crystal & space group & system & theory & remark & result \\
\hline
CaSr$_{3}$Si$_{8}$ & No. 155 & (10-10)-oriented surface & DFT-r2SCAN & - & ionization potential 3.6 eV \\
GaSr$_{3}$N$_{3}$ & No. 176 & - & DFT-HSE06 & - & calculated least direct gap 1.53 eV; calculated band gap with spin-orbit coupling 1.42 eV \\
Ga$_{4}$CuPd$_{3}$ & No. 146 & - & linear response in r2SCAN & - & electron-phonon coupling λ in r2SCAN 0.23 \\
In10SnS14 & Pm & (001) surface & DFT-r2SCAN & may be polar & surface energy 0.3 J/m2 \\
ZnAu$_{3}$ (R2) & - & - & DFT-r2SCAN & - & bulk modulus 145 GPa \\
ScSeS & No. 12 & - & r2SCAN+rVV10 & - & bulk modulus 74 GPa \\
AlSrSiN$_{3}$ & No. 9 & gap: HSE06, wavelength: 589, thickness: 500 & r2SCAN with independent particles and HSE06's gap & - & spread of the onset of absorption between polarisations 0.13 eV; absorption coefficient at 589 nm 0.00 per μm; limiting solar efficiency of a film 500 nm thick 0.0 %; electronic permittivity by independent particles 4.31; Abbe number 34.3 \\
Ta$_{2}$Ho$_{2}$C$_{3}$ & No. 12 & (10-1)-oriented surface & DFT-r2SCAN & - & surface energy 2.2 J/m2 \\
Y$_{6}$TeO$_{12}$ & No. 148 & - & Boltzmann equation in r2SCAN & - & share of the lattice thermal conductivity that is tunnelling between modes at 300 K by the Boltzmann equation in r2SCAN 6.61 %; ratio of the best direction's lattice thermal conductivity to the worst's at 300 K by the Boltzmann equation in r2SCAN 1.30; lattice thermal conductivity in its worst direction at 300 K by the Boltzmann equation in r2SCAN 5.83 W/(m K); mean width of the phonons, as a share of their frequency, at 300 K by the Boltzmann equation in r2SCAN 1.65 %; mean lattice thermal conductivity at 300 K by the Boltzmann equation in r2SCAN 6.41 W/(m K) \\
PaPb3 & Pm-3m & (211) surface & DFT-r2SCAN & - & work function 3.8 eV \\
Sc$_{2}$Ba$_{2}$O$_{5}$ & No. 55 & - & DFT-HSE06 & - & calculated band gap 4.2 eV \\
AlCd$_{2}$AgSe$_{2}$S$_{2}$ & No. 8 & - & strained cells' stresses (r2SCAN+rVV10) & - & longitudinal modulus, as AMSET was given it 73 GPa \\
ScZnKTe$_{3}$ & No. 63 & - & DFT-r2SCAN & - & density 4.68 g/cm³; energy above competing phases 8 meV/atom; cohesive energy 3.37 eV/atom \\
ZnCdSb$_{2}$ & No. 19 & - & r2SCAN+rVV10 with the gap of HSE06, with independent particles & - & film's extinction coefficient k at 193 nm 2.28; film's refractive index n at 193 nm 0.89 \\
Nb$_{3}$Bi$_{2}$Sr$_{3}$O$_{14}$ & No. 2 & - & DFT-r2SCAN & - & bulk modulus 62 GPa \\
VSbO$_{5}$ & No. 15 & - & r2SCAN+U & - & density 4.35 g/cm³; energy above competing phases -34 meV/atom \\